First-principles data

* Ba1 O8 Si2 Sr2 Zn1 (P-3m1): MACE-MPA-0 (machine-learned potential) B0 103 GPa
* CaGa2As2 (R-3m): r2SCAN B0 63 GPa
* Mg1 Pt1 Sc1 (I4mm): PET-OMat-S (machine-learned potential) B0 78 GPa
* MgHg3S4 (P3m1): PBEsol B0 59 GPa
* ordered LiBa0.5Sr0.5P (P-3m1): SevenNet-l3i5 (machine-learned potential) B0 40 GPa
* Cu3 In2 Ni1 (P-3m1): PBEsol B0 133 GPa
* C2 Sn1 V4 Zn1 (P-6m2): PBEsol B0 170 GPa
* Al1 Ga1 S2 Se1 Te1 Zn1 (P1): PBEsol B0 44 GPa